DFT results

The reaction Si-CH3 + HBr → Si-Br + CH4 of one molecule with one Si-CH3 bond in methylated silica glass (SiCOH) with three Si atoms for every two methyl groups (simulation cell Si27C18O45H54) (at one 1.85 Å bond picked for a low product, with the attacked Si bonded to 3 O and 1 C, and the leaving C to 3 H and 1 Si at angles of 111°, 111° and 111° to the bond, before the molecule comes) was studied in r2SCAN+rVV10 (remark: the glass is a bond-switching model), where its Bader charge of the attacked Si equals 3.16 e and its Bader charge of the leaving C equals -0.72 e.
Within r2SCAN+rVV10, the reaction Si-N + H2S → Si-SH + H-N of one molecule with one Si-N bond in amorphous SiCN:H with a hydrogen content of 39 at.% (simulation cell Si36N22C28H54) (at one 1.81 Å bond picked as typical, with the attacked Si bonded to 1 H, 1 N and 2 C, and the leaving N to 3 Si at angles of 109° and 123° to the bond, before the molecule comes) (remark: the glass is a bond-switching model) is found to have a Bader charge of the attacked Si of 2.77 e and a Bader charge of the leaving N of -2.29 e.
The reaction Si-C + HF → Si-F + H-C of one molecule with one Si-C bond in amorphous SiC:H with a hydrogen content of 42 at.% (simulation cell Si40C44H60) (at one 1.9 Å bond picked for a low transition state, with the attacked Si bonded to 4 C, and the leaving C to 4 Si at angles of 84°, 104° and 136° to the bond, at the transition state) was studied in r2SCAN+rVV10 (remark: the glass is a bond-switching model), where its Bader charge of the attacked Si equals 2.78 e, its Bader charge of the leaving C equals -2.42 e, its Bader charge of the molecule's F equals -0.80 e and its Bader charge of the transferred H equals 0.34 e.
Within r2SCAN+rVV10, the reaction Si-H + H2S → Si-SH + H2 of one molecule with one Si-H bond in SiN:H (amorphous, H content 20 at.%, model Si44N62H26) (at one 1.47 Å bond picked as typical, with the attacked Si bonded to 1 H and 3 N, and the leaving H to 1 Si, in the product) (remark: the glass is a bond-switching model) is found to have a Bader charge of the attacked Si of 2.99 e and a Bader charge of the molecule's S of -0.68 e.